Computed values

Ni2Sc3Si3 [Cmcm]
functional: PBEsol
calculated band gap Eg: 0.0 eV

LiSrPd2As2 [P-3m1]
functional: r2SCAN
bulk modulus K: 77 GPa

Sn2Cd2SbP3 [C2]
functional: HSE06
calculated band gap Eg: 0.8 eV

Ti6BaO13 [P-1]
functional: HSE06
calculated smallest valence-to-conduction band separation at the same k-point: 4.42 eV
calculated Eg^SOC: 4.38 eV
mass per unit volume: 4.58 g/cm3
formation energy ΔEcp relative to the most competing phases: 10 meV/atom

MgCaSiO4 olivine
functional: r²SCAN0
calculated band gap Eg: 7.8 eV

Zn2HgMgS4 [I-42m]
functional: r2SCAN
formation enthalpy: -0.9 eV per atom

ReWTa2 [Fm-3m]
functional: r2SCAN
formation enthalpy: -0.3 eV per atom

corundum-type In2O3 [R-3c]
functional: the study of doping limits (r²SCAN, against HSE06's band edges)
n-type doping limit below the conduction band minimum: -2.12 eV
p-type doping limit relative to the valence band maximum: 0.94 eV

Sr2ZnAsP [Cmc21]
functional: r²SCAN+rVV10
Eb (hydrogenic acceptor): 29.9 meV
aB* of a hydrogen-like acceptor: 14.1 Å
shallow-donor binding energy in the hydrogenic effective-mass approximation: 10.6 meV
aB* of a hydrogen-like donor: 41.6 Å
total (electronic + ionic) dielectric constant ε0 for screening of a point charge: 16.3

GaZn2PN4 [Pmn2_1]
functional: r²SCAN+rVV10
shear modulus G: 107 GPa
Young modulus: 272 GPa

RuCa6O8 [Fm-3m]
functional: r2SCAN
net magnetization: 0.0 μB per atom

ZnCuSmAs2 [P3m1]
functional: r2SCAN
formation enthalpy: -0.8 eV per atom